DFT results

Crystal	System	Method	Remark	Result
Mn(C<sub>5</sub>H<sub>5</sub>)(CO)<sub>3</sub> in the solid state	molecular solid, P21/c, 4 f.u. per primitive cell	r2SCAN-D4//rev-vdW-DF2	the same calculation in rev-vdW-DF2 missed its lab check on differences between like compounds	static sublimation energy without vibrational contributions 79.4 kJ mol⁻¹; latent heat of sublimation at 298 K 72.9 kJ mol⁻¹; D4 dispersion contribution to the static sublimation energy 41.9 kJ mol⁻¹
solid Zn(C14H24N)(Et) (C14H24N has SMILES Cc1c(C)c(C)[c-](CCCN(C)C)c1C)	molecular crystal, space group Pna21, 4 formula units per primitive cell	rev-vdW-DF2	this method missed its lab check on differences between like compounds; the molecule's bonding changes as it leaves the crystal; this functional's sublimation energies depend on the pseudopotentials	static sublimation energy without vibrational contributions 120.4 kJ mol⁻¹; sublimation enthalpy at 298 K, estimated as the static lattice energy magnitude minus 2RT 115.4 kJ mol⁻¹; negative of the intermolecular contribution to the lattice energy (−U<sub>inter</sub>) 126.5 kJ mol⁻¹; conformational energy change from the in-crystal to the relaxed gas-phase geometry -6.2 kJ mol⁻¹
solid Zr(hmds)(C5H5)Cl2	molecular crystal, space group P-1, 2 formula units per primitive cell, hypothetical packing copied from the Ti analogue	r2SCAN+rVV10//rev-vdW-DF2	the same calculation in rev-vdW-DF2 missed its lab check on differences between like compounds	static sublimation energy without vibrational contributions 123.4 kJ mol⁻¹; sublimation enthalpy at 298 K, estimated as the static lattice energy magnitude minus 2RT 118.5 kJ mol⁻¹
solid Ti(C6H6NO)2(OiPr)2 (C6H6NO has SMILES [O-]Cc1ccccn1)	molecular solid, P21/c, 4 f.u. per primitive cell	rev-vdW-DF2	this method missed its lab check on differences between like compounds; this functional's sublimation energies depend on the pseudopotentials	static sublimation energy without vibrational contributions 156.4 kJ mol⁻¹; sublimation enthalpy at 298 K, estimated as the static lattice energy magnitude minus 2RT 151.5 kJ mol⁻¹; negative of the intermolecular contribution to the lattice energy (−U<sub>inter</sub>) 164.0 kJ mol⁻¹; conformational energy change from the in-crystal to the relaxed gas-phase geometry -7.6 kJ mol⁻¹
solid Fe(tBu-amd)2	molecular crystal, space group Aea2, 2 formula units per primitive cell	PBE0-D4//rev-vdW-DF2	the same calculation in rev-vdW-DF2 missed its lab check on differences between like compounds	static sublimation energy without vibrational contributions 109.1 kJ mol⁻¹; latent heat of sublimation at 298 K 103.4 kJ mol⁻¹; D4 dispersion contribution to the static sublimation energy 135.1 kJ mol⁻¹
solid Ti(C5H5)2(CH3Se)2 (CH3Se has SMILES C[Se-])	molecular P41212 phase with a 4-formula-unit primitive cell	r2SCAN+rVV10//rev-vdW-DF2	the same calculation in rev-vdW-DF2 missed its lab check on differences between like compounds	static sublimation energy without vibrational contributions 127.4 kJ mol⁻¹; latent heat of sublimation at 298 K 122.9 kJ mol⁻¹
solid Zn(tmeda)(C3H9SSi)2 (C3H9SSi has SMILES C[Si](C)(C)[S-])	ordered model of a disordered molecular solid, C2/c symmetry, primitive-cell Z = 6	r2SCAN-D4//rev-vdW-DF2	the same calculation in rev-vdW-DF2 missed its lab check on differences between like compounds	static sublimation energy without vibrational contributions 125.6 kJ mol⁻¹; sublimation enthalpy at 298 K, estimated as the static lattice energy magnitude minus 2RT 120.7 kJ mol⁻¹; D4 dispersion contribution to the static sublimation energy 76.4 kJ mol⁻¹
solid W(C9H12)(CO)3 (C9H12 has SMILES [CH2-]CCC[c-]1cccc1)	molecular solid, P21/c, 4 f.u. per primitive cell	rev-vdW-DF2	this method missed its lab check on differences between like compounds; this functional's sublimation energies depend on the pseudopotentials	static sublimation energy without vibrational contributions 108.5 kJ mol⁻¹; sublimation enthalpy at 298 K, estimated as the static lattice energy magnitude minus 2RT 103.5 kJ mol⁻¹; negative of the intermolecular contribution to the lattice energy (−U<sub>inter</sub>) 110.9 kJ mol⁻¹; conformational energy change from the in-crystal to the relaxed gas-phase geometry -2.5 kJ mol⁻¹
sublimation 2 Pr(C2H12B2N)3(s) → Pr2B12C12H72N6(g) (C2H12B2N has SMILES [BH3-][N+]([BH3-])(C)C)	chain structure, P21/c, Z = 4 (primitive cell)	PBE0-D4//rev-vdW-DF2	the same calculation in rev-vdW-DF2 missed its lab check on differences between like compounds	static sublimation energy without vibrational contributions 164.5 kJ mol⁻¹; sublimation enthalpy at 298 K, estimated as the static lattice energy magnitude minus 2RT 159.5 kJ mol⁻¹
reaction (1/4) Nb<sub>4</sub>Cl<sub>16</sub>F<sub>4</sub>(cr) → NbCl<sub>4</sub>F(g)	P-1 molecular crystal with 1 formula unit in the primitive unit cell	PBE0-D4//rev-vdW-DF2	the same calculation in rev-vdW-DF2 missed its lab check on differences between like compounds	static sublimation energy without vibrational contributions 85.6 kJ mol⁻¹; latent heat of sublimation at 298 K 81.1 kJ mol⁻¹
sublimation 1/2 Zr2(C8H14NO2)2(OiPr)6(s) → ZrC17H35NO5(g) (C8H14NO2 has SMILES COCCN=C(C)C=C(C)[O-])	P-1 molecular crystal with 1 formula unit in the primitive unit cell	r2SCAN+rVV10//rev-vdW-DF2	the same calculation in rev-vdW-DF2 missed its lab check on differences between like compounds	static sublimation energy without vibrational contributions 180.5 kJ mol⁻¹; sublimation enthalpy at 298 K, estimated as the static lattice energy magnitude minus 2RT 175.5 kJ mol⁻¹
sublimation 1/2 Hf2(C6H15NSi)2(NMe2)4(s) → HfC10H27N3Si(g) (C6H15NSi has SMILES CC(C)(C)[Si](C)(C)[N-2])	molecular solid, P21/c, 2 f.u. per primitive cell	r2SCAN-D4//rev-vdW-DF2	the same calculation in rev-vdW-DF2 missed its lab check on differences between like compounds	static sublimation energy without vibrational contributions 347.4 kJ mol⁻¹; sublimation enthalpy at 298 K, estimated as the static lattice energy magnitude minus 2RT 342.5 kJ mol⁻¹
reaction (1/2) Ga<sub>2</sub>Cl<sub>4</sub>H<sub>2</sub>(cr) → GaCl<sub>2</sub>H(g)	molecular solid, C2/c, 2 f.u. per primitive cell	r2SCAN-D4//rev-vdW-DF2	the same calculation in rev-vdW-DF2 missed its lab check on differences between like compounds	static sublimation energy without vibrational contributions 94.4 kJ mol⁻¹; latent heat of sublimation at 298 K 89.0 kJ mol⁻¹
sublimation Cu4(C3H5O2)4(s) → Cu4(C3H5O2)4(g) (C3H5O2 has SMILES CCC(=O)[O-])	ordered model of a disordered molecular solid, P-1 symmetry, primitive-cell Z = 2	r2SCAN-D4//rev-vdW-DF2	the same calculation in rev-vdW-DF2 missed its lab check on differences between like compounds; the crystal's bond lengths may be wrong, to judge by measurements	static sublimation energy without vibrational contributions 194.6 kJ mol⁻¹; sublimation enthalpy at 298 K, estimated as the static lattice energy magnitude minus 2RT 189.7 kJ mol⁻¹; D4 dispersion contribution to the static sublimation energy 104.7 kJ mol⁻¹
solid C16H41N3Si3 (SMILES CC(C)N=C(N(C(C)C)[Si](C)(C)C)N([Si](C)(C)C)[Si](C)(C)C)	molecular solid, P-1, 2 f.u. per primitive cell	r2SCAN-D4//rev-vdW-DF2	the same calculation in rev-vdW-DF2 missed its lab check on differences between like compounds	static sublimation energy without vibrational contributions 99.0 kJ mol⁻¹; sublimation enthalpy at 298 K, estimated as the static lattice energy magnitude minus 2RT 94.0 kJ mol⁻¹; D4 dispersion contribution to the static sublimation energy 76.5 kJ mol⁻¹
solid Ga2(C11H19N2)(OMe)(Me)4 (C11H19N2 has SMILES CC(C)(C)c1cc(C(C)(C)C)[n-]n1)	molecular solid, P21/c, 4 f.u. per primitive cell	PBE0-D4//rev-vdW-DF2	the same calculation in rev-vdW-DF2 missed its lab check on differences between like compounds	static sublimation energy without vibrational contributions 115.1 kJ mol⁻¹; sublimation enthalpy at 298 K, estimated as the static lattice energy magnitude minus 2RT 110.1 kJ mol⁻¹; D4 dispersion contribution to the static sublimation energy 137.3 kJ mol⁻¹
HgCl<sub>2</sub> in the solid state	4 formula units per primitive unit cell of the Pnma molecular crystal	r2SCAN+rVV10//rev-vdW-DF2	the same calculation in rev-vdW-DF2 missed its lab check on differences between like compounds	static sublimation energy without vibrational contributions 92.3 kJ mol⁻¹; latent heat of sublimation at 298 K 88.7 kJ mol⁻¹
sublimation 2 Cu(O2CtBu)(s) → Cu2C10H18O4(g)	chain structure, P-1, Z = 10 (primitive cell)	r2SCAN-D4//rev-vdW-DF2	the same calculation in rev-vdW-DF2 missed its lab check on differences between like compounds	static sublimation energy without vibrational contributions 161.5 kJ mol⁻¹; sublimation enthalpy at 298 K, estimated as the static lattice energy magnitude minus 2RT 156.5 kJ mol⁻¹
solid Sn(dmae)2	molecular crystal, space group Aea2, 2 formula units per primitive cell	r2SCAN+rVV10//rev-vdW-DF2	the same calculation in rev-vdW-DF2 missed its lab check on differences between like compounds	static sublimation energy without vibrational contributions 102.2 kJ mol⁻¹; latent heat of sublimation at 298 K 97.5 kJ mol⁻¹
solid Ru(C11H16)(acac)2 (C11H16 has SMILES CC1=CCC2CC1CC=C2C)	molecular solid, C2/c, 4 f.u. per primitive cell	rev-vdW-DF2	this method missed its lab check on differences between like compounds; this functional's sublimation energies depend on the pseudopotentials	static sublimation energy without vibrational contributions 128.5 kJ mol⁻¹; sublimation enthalpy at 298 K, estimated as the static lattice energy magnitude minus 2RT 123.5 kJ mol⁻¹; negative of the intermolecular contribution to the lattice energy (−U<sub>inter</sub>) 134.1 kJ mol⁻¹; conformational energy change from the in-crystal to the relaxed gas-phase geometry -5.6 kJ mol⁻¹
solid Y(C2H12B2N)3(thf) (C2H12B2N has SMILES [BH3-][N+]([BH3-])(C)C)	molecular crystal, space group Pca21, 8 formula units per primitive cell	r2SCAN+rVV10//rev-vdW-DF2	the same calculation in rev-vdW-DF2 missed its lab check on differences between like compounds	static sublimation energy without vibrational contributions 134.2 kJ mol⁻¹; sublimation enthalpy at 298 K, estimated as the static lattice energy magnitude minus 2RT 129.2 kJ mol⁻¹
solid In(iPr-guan)3	molecular solid, P-1, 2 f.u. per primitive cell	rev-vdW-DF2	this method missed its lab check on differences between like compounds; this functional's sublimation energies depend on the pseudopotentials	static sublimation energy without vibrational contributions 151.6 kJ mol⁻¹; latent heat of sublimation at 298 K 148.0 kJ mol⁻¹; negative of the intermolecular contribution to the lattice energy (−U<sub>inter</sub>) 160.6 kJ mol⁻¹; conformational energy change from the in-crystal to the relaxed gas-phase geometry -9.0 kJ mol⁻¹
sublimation 1/2 Zr2(NMe2)8(s) → ZrC8H24N4(g)	molecular crystal, SG C2/c, 2 f.u./primitive cell, hypothetical packing modeled on the Hf analog	r2SCAN-D4//rev-vdW-DF2	the same calculation in rev-vdW-DF2 missed its lab check on differences between like compounds	static sublimation energy without vibrational contributions 100.1 kJ mol⁻¹; latent heat of sublimation at 298 K 93.9 kJ mol⁻¹
sublimation 2 In(C4H7)3(s) → In2C24H42(g) (C4H7 has SMILES C=C([CH2-])C)	chain structure, P21/c, Z = 4 (primitive cell)	r2SCAN-D4//rev-vdW-DF2	the same calculation in rev-vdW-DF2 missed its lab check on differences between like compounds	static sublimation energy without vibrational contributions 187.6 kJ mol⁻¹; sublimation enthalpy at 298 K, estimated as the static lattice energy magnitude minus 2RT 182.7 kJ mol⁻¹
sublimation 1/2 Al2(C7H17N2)2H4(s) → AlC7H19N2(g) (C7H17N2 has SMILES CN(C)CC(C)(C)C[NH-])	molecular crystal, SG P21/c, 2 f.u./primitive cell, hypothetical packing modeled on the Ga analog	r2SCAN+rVV10//rev-vdW-DF2	the same calculation in rev-vdW-DF2 missed its lab check on differences between like compounds	static sublimation energy without vibrational contributions 121.1 kJ mol⁻¹; sublimation enthalpy at 298 K, estimated as the static lattice energy magnitude minus 2RT 116.1 kJ mol⁻¹
the sublimation Cu2(C10H22N3)2(s) → Cu2(C10H22N3)2(g) (C10H22N3 has SMILES CC(C)N=C([N-]C(C)C)NC(C)C)	molecular crystal, space group C2/c, 2 formula units per primitive cell	r2SCAN-D4//rev-vdW-DF2	the same calculation in rev-vdW-DF2 missed its lab check on differences between like compounds	static sublimation energy without vibrational contributions 132.2 kJ mol⁻¹; sublimation enthalpy at 298 K, estimated as the static lattice energy magnitude minus 2RT 127.2 kJ mol⁻¹; D4 dispersion contribution to the static sublimation energy 97.3 kJ mol⁻¹
sublimation In2(CH2SiMe3)4(OiPr)2(s) → In2(CH2SiMe3)4(OiPr)2(g) (CH2SiMe3 has SMILES C[Si](C)(C)[CH2-])	molecular solid, P-1, 2 f.u. per primitive cell	PBE0-D4//rev-vdW-DF2	the same calculation in rev-vdW-DF2 missed its lab check on differences between like compounds	static sublimation energy without vibrational contributions 141.7 kJ mol⁻¹; sublimation enthalpy at 298 K, estimated as the static lattice energy magnitude minus 2RT 136.7 kJ mol⁻¹; D4 dispersion contribution to the static sublimation energy 169.0 kJ mol⁻¹
sublimation Zr2(NMe2)6I2(s) → Zr2(NMe2)6I2(g)	molecular solid, P-1, 2 f.u. per primitive cell	r2SCAN-D4//rev-vdW-DF2	the same calculation in rev-vdW-DF2 missed its lab check on differences between like compounds	static sublimation energy without vibrational contributions 140.9 kJ mol⁻¹; sublimation enthalpy at 298 K, estimated as the static lattice energy magnitude minus 2RT 136.0 kJ mol⁻¹; D4 dispersion contribution to the static sublimation energy 83.1 kJ mol⁻¹
vaporization of solid Al<sub>2</sub>Br<sub>6</sub> to Al<sub>2</sub>Br<sub>6</sub>(g)	molecular solid, P21/c, 2 f.u. per primitive cell	r2SCAN+rVV10//rev-vdW-DF2	the same calculation in rev-vdW-DF2 missed its lab check on differences between like compounds	static sublimation energy without vibrational contributions 91.2 kJ mol⁻¹; latent heat of sublimation at 298 K 86.4 kJ mol⁻¹
solid Cd(Me)2	molecular crystal, space group P21/c, 4 formula units per primitive cell	r2SCAN+rVV10//rev-vdW-DF2	the same calculation in rev-vdW-DF2 missed its lab check on differences between like compounds	static sublimation energy without vibrational contributions 64.9 kJ mol⁻¹; latent heat of sublimation at 298 K 60.0 kJ mol⁻¹
BiCl<sub>3</sub> in the solid state	molecular crystal, space group Pnma	r2SCAN-D4//rev-vdW-DF2	the same calculation in rev-vdW-DF2 missed its lab check on differences between like compounds; the crystal's bond lengths may be wrong, to judge by measurements; the molecule's bonding changes as it leaves the crystal	static sublimation energy without vibrational contributions 117.7 kJ mol⁻¹; latent heat of sublimation at 298 K 113.0 kJ mol⁻¹; D4 dispersion contribution to the static sublimation energy 36.5 kJ mol⁻¹
solid Ni(tmeda)(C8H4F3O2S)2 (C8H4F3O2S has SMILES O=C(C=C([O-])C(F)(F)F)c1cccs1)	molecular solid, P21/c, 4 f.u. per primitive cell	rev-vdW-DF2	this method missed its lab check on differences between like compounds; this functional's sublimation energies depend on the pseudopotentials	static sublimation energy without vibrational contributions 159.1 kJ mol⁻¹; sublimation enthalpy at 298 K, estimated as the static lattice energy magnitude minus 2RT 154.1 kJ mol⁻¹; negative of the intermolecular contribution to the lattice energy (−U<sub>inter</sub>) 172.2 kJ mol⁻¹; conformational energy change from the in-crystal to the relaxed gas-phase geometry -13.2 kJ mol⁻¹